Relaxed structures from a DFT study of In on Ga's site next to Si on Ga's site in GaN (P63mc)

They can include metastable forms, forms that only their symmetry keeps from distorting, and reference structures, such as a clean host or a free molecule. Many lattices were held, and may come from another functional. Learned potentials proposed many of the starting structures, and made any amorphous part.

A supercell with the defect (34 Ga, 1 In, 36 N and 1 Si atoms, charge +1), relaxed in r2SCAN:
72
Lattice="-7.9599 2.7574 5.1846 7.9599 -2.7574 5.1846 4.7759 8.2721 5.1846" pbc="T T T"
N -0.015 1.833 1.989
Ga -1.619 0.886 2.563
Ga 1.618 0.906 2.557
N 6.359 -1.843 4.547
N -1.719 0.697 4.549
N 1.717 0.849 4.487
N 4.81 0.911 4.542
N -3.161 3.644 4.546
N -0.007 3.824 4.496
N 3.19 3.672 4.554
Ga 4.763 -0.923 5.182
Ga -3.232 1.81 5.193
In -0.004 1.836 5.174
Ga 3.227 1.826 5.185
Ga 6.375 1.847 5.19
Ga -1.611 4.642 5.185
Ga 1.611 4.629 5.18
Ga 4.782 4.602 5.178
Ga 3.183 7.354 5.171
N 4.768 -0.926 7.14
N -3.194 1.829 7.138
N 3.184 1.829 7.141
N 6.355 1.853 7.134
N -4.759 4.596 7.128
N -1.588 4.599 7.137
N 1.592 4.602 7.145
N 4.771 4.611 7.14
N 7.96 4.592 7.131
N 0.012 7.344 7.146
N 3.177 7.339 7.11
N 6.348 7.329 7.139
N -0.002 1.838 7.283
Ga 7.956 0.951 7.749
Ga -1.611 0.919 7.789
Ga 1.607 0.913 7.819
Ga 4.782 0.915 7.776
Ga -3.175 3.675 7.777
Ga 0 3.699 7.812
Ga 3.186 3.67 7.766
Ga 6.36 3.687 7.776
Ga 9.545 3.67 7.751
Ga -4.77 6.425 7.786
Ga -1.591 6.436 7.775
Ga 1.605 6.435 7.776
Ga 4.75 6.442 7.776
Ga 7.947 6.426 7.782
Ga -0.009 9.187 7.772
N 3.195 3.664 9.718
N 6.341 3.729 9.73
N 9.565 3.699 9.695
N -1.572 6.44 9.727
N 7.941 6.415 9.732
N -3.203 9.194 9.693
N -0.031 9.183 9.723
N 1.598 0.912 9.766
N 0.02 3.701 9.761
N 1.709 6.477 9.78
N 4.624 6.52 9.781
Ga -0.003 1.843 10.376
Ga 3.202 1.825 10.369
Ga 1.623 4.58 10.379
Ga 4.746 4.608 10.377
Ga 7.966 4.587 10.368
Si 3.149 7.33 10.362
Ga 6.368 7.343 10.374
Ga 0.005 7.359 10.373
Ga -1.617 10.097 10.368
N 3.175 7.356 12.151
N 1.61 4.595 12.315
N 4.773 4.598 12.32
N 6.359 7.356 12.318
Ga 4.773 6.433 12.932

A supercell with the defect (34 Ga, 1 In, 36 N and 1 Si atoms, charge +1), relaxed in HSE06:
72
Lattice="-7.9599 2.7574 5.1846 7.9599 -2.7574 5.1846 4.7759 8.2721 5.1846" pbc="T T T"
N -0.014 1.833 1.989
Ga -1.619 0.886 2.561
Ga 1.617 0.905 2.558
N 6.359 -1.843 4.547
N -1.716 0.699 4.55
N 1.714 0.85 4.49
N 4.809 0.912 4.543
N -3.161 3.644 4.547
N -0.007 3.818 4.498
N 3.189 3.672 4.554
Ga 4.764 -0.922 5.181
Ga -3.233 1.81 5.193
In -0.003 1.834 5.176
Ga 3.226 1.826 5.184
Ga 6.375 1.847 5.19
Ga -1.609 4.64 5.184
Ga 1.609 4.628 5.178
Ga 4.781 4.602 5.177
Ga 3.182 7.353 5.169
N 4.768 -0.926 7.14
N -3.194 1.829 7.139
N 3.184 1.829 7.142
N 6.355 1.853 7.135
N -4.76 4.596 7.129
N -1.588 4.598 7.138
N 1.592 4.603 7.145
N 4.771 4.611 7.141
N 7.96 4.592 7.132
N 0.012 7.344 7.147
N 3.177 7.34 7.11
N 6.348 7.33 7.14
N -0.002 1.839 7.281
Ga 7.955 0.95 7.749
Ga 9.543 3.67 7.749
Ga -1.61 0.921 7.787
Ga 1.607 0.913 7.818
Ga 4.782 0.915 7.776
Ga -3.175 3.676 7.777
Ga 0.001 3.699 7.811
Ga 3.186 3.67 7.766
Ga 6.359 3.687 7.775
Ga -4.771 6.425 7.785
Ga -1.59 6.435 7.775
Ga 1.606 6.436 7.772
Ga 4.749 6.442 7.772
Ga 7.947 6.426 7.781
Ga -0.008 9.187 7.772
N 3.194 3.664 9.72
N 6.341 3.727 9.731
N 9.564 3.698 9.696
N -1.572 6.44 9.728
N 7.941 6.416 9.733
N -3.203 9.194 9.693
N -0.03 9.184 9.724
N 1.598 0.912 9.766
N 0.02 3.701 9.761
N 1.709 6.478 9.781
N 4.626 6.518 9.781
Ga -0.003 1.842 10.374
Ga 3.201 1.824 10.369
Ga 1.623 4.58 10.38
Ga 4.746 4.605 10.378
Ga 7.964 4.589 10.367
Si 3.15 7.33 10.362
Ga 6.37 7.345 10.374
Ga 0.004 7.361 10.374
Ga -1.617 10.098 10.367
N 3.176 7.356 12.152
N 1.609 4.595 12.316
N 4.774 4.597 12.321
N 6.36 7.356 12.319
Ga 4.775 6.432 12.93

A supercell with the defect (34 Ga, 1 In, 36 N and 1 Si atoms, charge +1), relaxed in PBEsol:
72
Lattice="-7.9599 2.7574 5.1846 7.9599 -2.7574 5.1846 4.7759 8.2721 5.1846" pbc="T T T"
N -0.014 1.833 1.987
Ga -1.618 0.888 2.561
Ga 1.617 0.906 2.556
N 6.359 -1.843 4.548
N -1.72 0.704 4.545
N 1.718 0.848 4.487
N 4.809 0.912 4.542
N -3.162 3.645 4.546
N -0.007 3.824 4.495
N 3.19 3.672 4.554
Ga 4.763 -0.922 5.182
Ga -3.233 1.812 5.194
In -0.003 1.836 5.176
Ga 3.226 1.826 5.186
Ga 6.375 1.846 5.19
Ga -1.611 4.64 5.185
Ga 1.61 4.627 5.18
Ga 4.781 4.602 5.178
Ga 3.182 7.353 5.17
N 4.768 -0.925 7.139
N -3.195 1.83 7.139
N 3.184 1.829 7.141
N 6.355 1.853 7.134
N -4.759 4.597 7.128
N -1.589 4.598 7.137
N 1.592 4.602 7.144
N 4.771 4.61 7.14
N 7.96 4.592 7.132
N 0.011 7.344 7.146
N 3.177 7.34 7.11
N 6.349 7.33 7.139
N -0.002 1.838 7.285
Ga 7.956 0.95 7.748
Ga -1.612 0.921 7.789
Ga 1.608 0.913 7.818
Ga 4.782 0.915 7.776
Ga -3.175 3.676 7.778
Ga 0 3.699 7.811
Ga 3.186 3.67 7.766
Ga 6.36 3.687 7.776
Ga 9.543 3.67 7.752
Ga -4.77 6.425 7.787
Ga -1.59 6.436 7.776
Ga 1.605 6.436 7.773
Ga 4.751 6.442 7.774
Ga 7.947 6.426 7.782
Ga -0.008 9.187 7.773
N 3.194 3.664 9.718
N 6.341 3.727 9.73
N 9.564 3.698 9.697
N -1.573 6.44 9.727
N 7.942 6.415 9.732
N -3.203 9.194 9.694
N -0.031 9.184 9.723
N 1.598 0.912 9.765
N 0.019 3.7 9.76
N 1.703 6.474 9.777
N 4.632 6.515 9.778
Ga -0.003 1.842 10.374
Ga 3.202 1.825 10.369
Ga 1.622 4.578 10.379
Ga 4.747 4.605 10.378
Ga 7.965 4.587 10.369
Si 3.15 7.329 10.362
Ga 6.37 7.343 10.375
Ga 0.003 7.36 10.374
Ga -1.617 10.097 10.368
N 3.176 7.356 12.159
N 1.61 4.595 12.315
N 4.774 4.597 12.321
N 6.36 7.356 12.318
Ga 4.775 6.432 12.934

A supercell with the defect (34 Ga, 1 In, 36 N and 1 Si atoms, charge +1), relaxed in RPBE:
72
Lattice="-7.9599 2.7574 5.1846 7.9599 -2.7574 5.1846 4.7759 8.2721 5.1846" pbc="T T T"
N -0.015 1.834 1.989
Ga -1.619 0.888 2.563
Ga 1.617 0.907 2.554
N 6.358 -1.843 4.547
N -1.721 0.697 4.547
N 1.717 0.848 4.486
N 4.81 0.911 4.542
N -3.159 3.643 4.546
N -0.007 3.826 4.495
N 3.191 3.671 4.556
Ga 4.761 -0.923 5.182
Ga -3.232 1.81 5.194
In -0.006 1.836 5.174
Ga 3.226 1.826 5.186
Ga 6.375 1.847 5.19
Ga -1.611 4.642 5.185
Ga 1.612 4.628 5.181
Ga 4.783 4.603 5.178
Ga 3.183 7.354 5.171
N 4.767 -0.925 7.139
N -3.195 1.83 7.139
N 3.184 1.829 7.141
N 6.355 1.854 7.134
N -4.759 4.597 7.127
N -1.589 4.598 7.137
N 1.592 4.602 7.145
N 4.772 4.611 7.14
N 7.961 4.591 7.131
N 0.013 7.343 7.147
N 3.177 7.339 7.11
N 6.348 7.329 7.14
N -0.002 1.838 7.285
Ga 7.956 0.95 7.747
Ga -1.612 0.918 7.788
Ga 1.608 0.912 7.819
Ga 4.783 0.915 7.776
Ga -3.175 3.675 7.778
Ga 0 3.7 7.811
Ga 3.187 3.67 7.764
Ga 6.361 3.687 7.776
Ga 9.546 3.67 7.751
Ga -4.77 6.424 7.788
Ga -1.59 6.436 7.775
Ga 1.606 6.435 7.777
Ga 4.75 6.442 7.777
Ga 7.947 6.426 7.782
Ga -0.009 9.187 7.772
N 3.196 3.663 9.717
N 6.34 3.73 9.73
N 9.565 3.699 9.695
N -1.571 6.44 9.727
N 7.94 6.414 9.733
N -3.204 9.194 9.692
N -0.032 9.183 9.722
N 1.598 0.912 9.767
N 0.02 3.702 9.761
N 1.709 6.475 9.78
N 4.625 6.52 9.781
Ga -0.004 1.843 10.375
Ga 3.204 1.824 10.368
Ga 1.624 4.579 10.379
Ga 4.746 4.609 10.378
Ga 7.966 4.586 10.37
Si 3.149 7.329 10.363
Ga 6.366 7.342 10.374
Ga 0.007 7.359 10.373
Ga -1.618 10.096 10.369
N 3.176 7.357 12.151
N 1.612 4.594 12.315
N 4.774 4.597 12.321
N 6.359 7.356 12.318
Ga 4.772 6.434 12.931
